Computed values

GGA-PBEsol predicts that the (1 0 0) facet of Na2MgSnSe4 [I-4] (film 13.8 angstroms in thickness) has a theoretical bandgap of 1.66 eV.
HSE predicts that a slab model of the (100) surface of ZrAgAl (with a thickness of about 11 Å) has a DOS near EF (about ±0.2 eV) of 0.548 states/eV per atom.
r2SCAN+SOC gives O substituting for N (site 1 of 7) in Ta3Nb4N7 [Amm2] (7.14% O) a DOS near EF (about ±0.4 eV) of 0.130 states/eV per atom.
N12 predicts that a neutral vacancy on the H sublattice in CsRbHOCl [Cm] (vs. pure elements, 30 atoms/cell) (remark: doubtful: it includes the strain energy of another functional's geometry) has an energy of formation of 2.77 eV.
HSE predicts that neutral antisite Ir on the Ca sublattice in CaIrSn3 [I4mm] (vs. pure elements, 25 atoms/cell) (remark: doubtful: it includes the strain energy of another functional's geometry) has an energy of formation of 2.74 eV.
r2SCAN+SOC gives the (1 1 0) facet of MgHf2Zr [P4mm] (film 8.8 angstroms in thickness) a DOS near EF (about ±0.2 eV) of 0.952 states/eV per atom.
r²SCAN gives a Ru-for-Ir substitution in ZrTaIr2 [P4/mmm] (on 1 of 16 sublattice sites) a substitution energy of 0.47 eV.
r²SCAN predicts that a neutral vacancy on the Ga sublattice (next to 2 As and 2 Sb) in Ga6PAs2Sb3 [Cm] (36-atom supercell) has an average nearest-neighbor outward relaxation at the defect site of -0.227 Å and a largest atomic shift in the host crystal of 0.352 Å.
SCAN predicts that rutile GeO2 [P42/mnm] has a median energy of optical excitations of 11.07 eV.
GGA-PBEsol predicts that CaPd3Bi [Imma] has a DOS near EF (about ±0.4 eV) of 0.504 states/eV per atom.
r²SCAN predicts that La2Fe2SiGe3 [Pm] has a volumetric mass density of 7.011 g/cm3, a mean nearest-neighbour distance of 2.503 Å, a mean nearest-neighbour (NN) distance of silicon for a coordination number of 3 of 2.333 Å and a mean nearest-neighbour (NN) distance of germanium for a coordination number of 3 of 2.513 Å.
r²SCAN predicts that a neutral N vacancy (site 10 of 16) in Si5Ge7N16 [P1] (28-atom cell) has an average nearest-neighbor outward relaxation at the defect site of -0.063 Å and a largest atomic shift in the host crystal of 0.273 Å.
r²SCAN predicts that a neutral vacancy on the Co sublattice in InCoF6 [R-3] (32-atom supercell) has an average nearest-neighbor outward relaxation at the defect site of 0.355 Å and a largest atomic shift in the host crystal of 0.402 Å.
r2SCAN+SOC predicts that Sc3SiTe2 [C2/m] has a theoretical bandgap of 0.00 eV.
GGA-PBEsol predicts that an O-for-C substitution (next to 4 Si) in ordered Ge3.5Si3.5C [P1] (on 1 of 4 sublattice sites) has a theoretical occupied-unoccupied gap of 0.000 eV.
vdW-DF2 predicts that AgMnO4 (silver permanganate) [P21/c] (remark: doubtful: it includes the strain energy of another functional's geometry) has a formation energy of -1.26 eV atom⁻¹.
WC predicts that the (10-10) facet of BaTlSb [P63mc] (film 16.7 angstroms in thickness) has a theoretical min. direct gap of 0.578 eV.
r²SCAN gives the (1 0 0) facet of SrRuSn3 [I4mm] (film 9.6 angstroms in thickness) a workfunction of 3.88 eV.
OFR2 predicts that the (1 1 0) facet of LaPtGe3 [P2/m] (film 12.0 angstroms in thickness) has a DOS near EF (about ±0.2 eV) of 0.382 states/eV per atom.
PET-OMAD-S (machine-learned potential) predicts that ordered Ba1.5Sr1.5SnTe4 [Pm] has a bulk elastic modulus of 32 GPa.
PET-OMAD-S (machine-learned potential) gives a neutral Ga-on-Cu antisite in YCu4Ga8 [C2/m] (26-atom cell, from the pure elements) an energy of formation of 1.07 eV.
r2SCAN+D3(BJ) gives a Se-for-O substitution (site 4 of 4) in Ba3Sr4O7 [Immm] (on 1 of 14 sublattice sites) a substitution energy of 2.47 eV.
MACE-MPA-0 (machine-learned potential) predicts that Rb3TaS2Se2 [Fmm2] has a shear modulus (VRH average) of 6.25 GPa, a VRH Young's modulus of 16.50 GPa, a Poisson's ratio (Voigt–Reuss–Hill average) of 0.320, a polycrystalline P-wave velocity of 2.483 km/s, a polycrystalline transverse sound velocity of 1.277 km/s and a Debye temperature from elastic constants of 129.3 K.
HSEsol gives the (1 0 0) facet of ordered InP0.5As0.5 [Pca21] (film 3.6 angstroms in thickness) a theoretical bandgap of 2.39 eV.